First-principles data

CaIr2Ta2 (I4/mmm, #139)
functional: DFT-r2SCAN
modulus of the tantalum nuclear quadrupole coupling e²Qq/h: 1852 MHz
position of the highest-frequency peak in the tantalum NQR spectrum: 397 MHz